Compound, Symmetry, System, Method, Remark, Result
4H-silicon carbide, P6₃mc, "C self-interstitial (Cᵢ), 4H polytype, charge -1, Cs symmetry, local vibrational mode: the highest of 4, mainly a stretch of C-C", r2SCAN, -, ¹²C→¹³C isotope shift of the harmonic frequency for the defect's C atom -21.6 1/cm; ¹²C→¹³C isotope shift of the harmonic frequency for one C atom 1.43 Å from the defect's C -27.7 1/cm
hydrolytic Si–Cl scission in SiCl₃-Cl by H₃O⁺ under acidic aqueous conditions, -, "1 M etchant, 3 more waters treated explicitly, associative channel", ωB97M-V/SMD//B3LYP-D4, "this method missed its lab check; the change with temperature is unreliable; probably too high, as the hydronium must stay beside the bond", maximum Gibbs energy rise from the reactants or any minimum to a later transition state at 80 °C 91.8 kJ/mol; log10 of the Eyring rate constant per bond (s⁻¹) at 80 °C and 1 M etchant -0.7; maximum Gibbs energy rise from the reactants or any minimum to a later transition state at 160 °C 108.5 kJ/mol; log10 of the Eyring rate constant per bond (s⁻¹) at 160 °C and 1 M etchant -0.1
"wz-AlN:Be,Hf with 16.7% Be and 16.7% Hf as percentages of all cation sites", -, "0 GPa, Al₃₂Be₈Hf₈N₄₈ quasirandom supercell, single configuration", r2SCAN+rVV10, -, N effective coordination number 3.9; average bond length of N 1.901 Å
gaseous AlBr2⁻, -, "singlet, anion of: aluminium dibromide", ωB97X-D3(BJ), -, center-to-ligand Al-Br separation 2.452 Å; bromine–aluminum–bromine angle 98 °
"Si(111), with one Cl on each top Si atom", -, "etch step H(g) → H (on its neighbour Si), with none of the surface's bonds parted (the first reaction of H• near the Si-Si back bond of (*Si)3SiCl), 1.15 nm² cell", HSE06-D3(BJ)//r2SCAN+rVV10, not checked against measurements, E_ads before reaction (negative = bound) -0.01 eV; reaction energy from the separated reactants to the product -0.27 eV
first transition state for cleavage of the Si–O bond in the SiO₂ cluster model Si(OH)₃-OSi(OH)₃ by OH⁻ in aqueous solution, -, "3 further explicit waters, etchant at 1 mol/L, associative path; at this point: Si-O forms and H transfer", B3LYP-D4/C-PCM, -, r(Si–O_leaving) 1.675 Å; magnitude of the imaginary vibrational frequency 725 1/cm; internuclear distance of the nascent Si–O bond 1.899 Å; angle θ between the incipient bond and the bond to the leaving group (LG) 89 °
"decomposition CH₃CNHCH₃* → CH₃CNHCH₂* + H* over Ni-terminated δ-Ni₂Si(100), indexed with b < a < c", -, -, harmonic transition-state theory on rev-vdW-DF2, this method missed its lab check on barriers, "log10 of the forward rate constant in s⁻¹ at 200 °C 6.1; log10 of the forward rate constant in s⁻¹ at 300 °C 7.2; log10 of the forward rate constant in s⁻¹ at 400 °C 8.0; 300 °C reverse rate constant per site at unit coverages, log10(k/s⁻¹) 8.2"
K adsorbed on free-standing single-layer 2H-WS₂, -, -, r2SCAN+rVV10, depends on the cell's size; not checked against measurements, binding energy of the free neutral atom to the sheet (positive if bound) 1.63 eV
amorphous 5:1:6 indium-gallium-zinc oxide, -, "Zn atom (bonded to 4 O at 1.89 to 2.04 Å), quenched, defect-free, sample ID 1", r2SCAN, such values missed their lab check; a learned potential made the glass, nuclear quadrupole coupling constant C_Q of ⁶⁷Zn -23.3 MHz; η (EFG) 0.21
"atomic H adsorbed on fluorinated anatase TiO2(001), with 4.7 terminal F per nm²", -, coverage 0.78 per nm², r2SCAN+rVV10, "a self-trapped state could be lower; the gap nearly closes, so it's sensitive to the cell and method; distant slab atoms move, so it may depend on the cell's size; the real surface's reconstruction is left out", "min. d(H–O), adsorbate H to surface O 0.97 Å"
hexagonal Zr₅CSb₃, P6₃/mcm, at the r2SCAN equilibrium geometry, LAK, -, Sharvin conductance per unit area through the (0001) plane 0.351 ×10¹⁵ S/m²; Sharvin conductance per unit area through the (10-10) plane 0.234 ×10¹⁵ S/m²; Sharvin conductance per unit area through the (11-20) plane 0.237 ×10¹⁵ S/m²; Sharvin conductance per unit area through the (10-11) plane 0.316 ×10¹⁵ S/m²
"Al-substituted rutile TiO₂ with interstitial hydrogen (16-f.u. supercell, 1 Al_Ti, 1 H_i)", -, "stress-free P1 cell, most stable atomic arrangement found, axes from the ideal rutile unit cell (a ≤ b)", PBEsol, not checked against measurements; the rutile cell can't hold a distortion that may lower it; undoped rutile TiO2 comes out much too soft; includes local shifts around the defects, site-averaged Ti polar displacement δa 0.036 Å; average b-axis polar displacement of titanium atoms 0.003 Å; polar displacement parallel to c averaged over titanium sites 0.006 Å
HBr/β-Si₃N₄(0001) with 6.0 OH and 6.0 NH per nm², -, "molecular adsorption, coverage 0.67 nm⁻²", ωB97M-V//r2SCAN+rVV10, "not checked against measurements; the surface is metastable, as it has a lower form", adsorption energy E_ads (negative = exothermic) -0.24 eV
a stack of amorphous HfO2 between Ru(0001) electrodes, -, interface 1, HSE06, one small model of the interface; run without spin; this method failed its lab check on electron barriers, valence band offset between the electrode Fermi level and the oxide VBM 3.22 eV
α-aluminum fluoride, -, Cl substitutional on F (Cl_F), G₀W₀@r2SCAN + r2SCAN relaxation energies, an unsure finite-size correction; the carriers may be the host's own; a charge may not be stable; the host's gap may be too narrow; not converged with the cell's size; not checked against measurements, (2+/+) defect level above the top of the valence band 2.50 eV
organosilicate glass (SiCOH) with one methyl group to three Si (modelled as Si30C10O55H30), -, "one CH4 molecule, at one cell's bottleneck, centred 1.27 Å from the nearest atom of the undisturbed glass, closest contact H to H 2.01 Å, at the transition state", r2SCAN+rVV10, the glass is a bond-switching model, 7th largest harmonic wavenumber of the guest species with the host immobilized 1330 1/cm; 8th largest harmonic wavenumber of the guest species with the host immobilized 1320 1/cm; 9th largest harmonic wavenumber of the guest species with the host immobilized 1310 1/cm; 10th largest harmonic wavenumber of the guest species with the host immobilized 300 1/cm; 11th largest harmonic wavenumber of the guest species with the host immobilized 260 1/cm; 12th largest harmonic wavenumber of the guest species with the host immobilized 220 1/cm
wurtzite AlN with Ca on 4.17% of the cation sites and O on 4.17% of the anion sites, -, "stress-free, Al₄₆Ca₂N₄₆O₂ SQS supercell, one configuration, monodomain", LDA, the same calculation in r2SCAN+rVV10 missed its lab check, "d33 piezoelectric coefficient 7.3 pm/V; d31 piezoelectric coefficient -3.0 pm/V; d15 piezoelectric coefficient -3.5 pm/V; piezoelectric strain coefficient d33,f of a laterally clamped film, along c 5.23 pm/V"
a-WO₃ with 4.1 OH/nm² (W native oxide model), -, "reaction O-[C3H9Si]* + Hf(NMe2)4 → O-Hf(NMe2)3* + [C3H9Si]NMe2 (Hf(NMe2)4 = tetrakis(dimethylamido)hafnium) at a full inhibitor layer of (dimethylamino)trimethylsilane (bound by SiMe3(NMe2) + H* → SiC3H9* + C2H7N; 2.7 per nm²), less one molecule per cell,, 1.46 nm² surface unit cell, gas-phase pressure of 10 Pa", transition-state theory on optB88-vdW//r2SCAN+rVV10, "not checked against measurements; from a constrained structure, not a true saddle; one patch of a glass that a learned potential made; the constraint may raise the top; with estimated vibrations", "log10 of net reaction events per site per second at 150 °C, disregarding competing reactions -25.3; log10 of net reaction events per site per second at 250 °C, disregarding competing reactions -21.6; log10 of net reaction events per site per second at 350 °C, disregarding competing reactions -19.0"
tetragonal copper dialuminide (CuAl₂), I4/mcm, "bound O–vacancy pair, with the vacancy on the Cu site,, O neighboring 4 Al, incl. Cu vacancy formation, μ_O from O₂(g), μ_Cu from pure Cu", r2SCAN, not checked against measurements, heat of solution without zero-point correction -2.99 eV; ZPE-corrected solution energy -2.97 eV
"wz-GaN:Sr,Ge with 16.7% Sr and 16.7% Ge as percentages of all cation sites", -, "0 GPa, Ga₃₂Sr₈Ge₈N₄₈ quasirandom supercell, single configuration", r2SCAN+rVV10, not checked against measurements; linear only in small fields, static dielectric tensor component ε11 = ε22 at constant strain (3 ∥ c) 11.57; static relative permittivity εr along c at constant strain 16.17
one N atom replacing one O atom in amorphous In-Ga oxide (In:Ga atomic ratio 3:1), -, at the oxygen site bound to gallium at 1.84 and 1.98 Å and to indium at 2.24 and 2.43 Å prior to defect formation, HISS, "a learned potential made the glass; not checked against measurements, and a related check on crystals missed; one site in one model", "reaction energy for filling the oxygen vacancy with ½N₂ (charge state 0 → -1, Fermi level at the CBM, negative if favorable) -0.62 eV; reaction energy for filling the oxygen vacancy with ½N₂ (charge state +2 → -1, Fermi level at the CBM, negative if favorable) -0.19 eV"
CO on P's site in free-standing monolayer phosphorene, -, -, r2SCAN+rVV10, such values missed their lab check, acceptor ionization energy (0/-) 0.64 eV; (0/-) defect level below the bottom of the conduction band 0.39 eV; position of the 0/-1 defect transition level relative to E_vac -4.56 eV
gaseous ScO(OH), -, name: hydroxooxoscandium, CCSD(T)//ωB97X-D3(BJ), not checked against measurements, vertical ionization energy 9.67 eV; adiabatic ionization energy 8.90 eV; vertical electron affinity (VEA) 0.95 eV; EA_ad 1.07 eV; VDE (anion) 1.11 eV
amorphous 3:1:2 indium-gallium-zinc oxide, -, "O atom (neighbours Zn at 1.90 Å (which has 4 O), In at 2.05 Å (5 O), In at 2.06 Å (6 O)), defect-free, melt-quenched sample 1, broadened by 1 eV, energy scale aligned to the experimental peak of ZnO", r2SCAN with a full core hole, such values missed their lab check; a learned potential made the glass, photon energy of the 5th of 5 absorption maxima at the oxygen K edge 544.6 eV
reaction Ru(cymene)(chd)* → Ru(cyclo[C(CH(CH2)(CH3))CHCHC(CH3)CHCH])(chd)* + H* on Ru(10-15), -, "chd: 1,3-cyclohexadiene, cymene: p-cymene", rev-vdW-DF2, this method missed its lab check, transition-state energy relative to the adsorbed reactant 0.70 eV; ETS relative to the gas-phase reactant -4.97 eV
gas-phase dissociation Mo(allyl)(CO) → Mo(allyl) + CO, -, -, PBE0-D3(BJ)//ωB97X-D3(BJ), not checked against measurements; a ground state's spin is unsure, ΔE_diss(0 K) 1.72 eV
an adlayer of atomic I on Co/Si-terminated CoSi2(110), -, 1.21 nm² cell, rev-vdW-DF2, -, φ (coverage 3.3 nm⁻²) 4.82 eV; average Bader charge per adsorbate at a coverage of 3.3 nm⁻² -0.28 e; φ (coverage 4.1 nm⁻²) 4.78 eV; average Bader charge per adsorbate at a coverage of 4.1 nm⁻² -0.28 e; φ (coverage 4.9 nm⁻²) 4.94 eV; average Bader charge per adsorbate at a coverage of 4.9 nm⁻² -0.26 e
the gas-phase dissociation TaO(OH)3 → Ta(OH)3 + O, -, -, ωB97M-V//ωB97X-D3(BJ), not checked against measurements, ΔE_diss(0 K) 7.91 eV
bare C54-TiSi2(001), -, "reaction Mo(NMe2)4 → Mo(NMe2)3* + NMe2* (Mo(NMe2)4 = tetrakis(dimethylamido)molybdenum), 1.57 nm² cell", RPBE//r2SCAN+rVV10, not checked against measurements; a structure isn't fully relaxed; other bonds change too; the slab has a lower form, "ΔE, separated reactants → adsorbed products, annealed surface -1.06 eV"
substitutional W on the Al site at the Σ3 (111)[1-10] symmetric tilt grain boundary of CsCl-type IrAl, -, 1 solute atom per 0.62 nm², RPBE, not checked against measurements; the fracture surfaces are metastable, "effect of solute on work of separation, per solute atom, Rice-Wang (positive = cohesion-enhancing, negative = embrittling), without solute rearrangement to other surface sites 1.54 eV"
fragmentation of gaseous Zr(CF₃)Cl₃ into ZrCl₃ and CF₃⁻ upon electron capture, -, -, B2GP-PLYP-D3(BJ)//ωB97X-D3(BJ), not checked against measurements, "Eth (thermochemical, 0 K) 1.13 eV"
the gas-phase reaction GeCl2(OH2) → GeCl2 + H2O, -, -, a collision-limit estimate on ωB97M-V//PBE0-D3(BJ), not checked against measurements, common logarithm of an upper bound on the high-pressure-limit rate constant in s⁻¹ at 200 °C 10.8; common logarithm of an upper bound on the high-pressure-limit rate constant in s⁻¹ at 300 °C 11.8; common logarithm of an upper bound on the high-pressure-limit rate constant in s⁻¹ at 400 °C 12.5